Simulation summary

HSE06+BSE run on Y2CN2O2 in P-3m1, +3% biaxial strain in the (0001) plane, other dimensions held finished: lowest direct exciton binding energy = 0.709 eV, n(589 nm) with excitonic effects = 2.046